| crystal | case | method | remark | barrier to reach the tetragonal phase [meV per formula unit] |
|---|---|---|---|---|
| polar orthorhombic (Pca21) HfO2 with La on 12.5% of the cation sites and Mo on 6.25% of the cation sites | stress-free, one quasi-random Hf26La4Mo2O64 cell, uniform polarization reversal through the tetragonal structure | HSE06 on r²SCAN+rVV10 geometries | not checked against measurements; the tetragonal structure is distorted; the reversed state isn't stable | 11.7 |
| vacancy-compensated Fe-doped Pca2₁ ZrO$_{2}$, Fe on 12.5% of cation sites and vacancies on 3.12% of O sites | cell relaxed to zero stress, single Zr$_{28}$Fe$_{4}$O$_{62}$ SQS, all units switched together via the tetragonal structure | HSE06 on r²SCAN+rVV10 geometries | not checked against measurements; the reversed state isn't stable | 18.9 |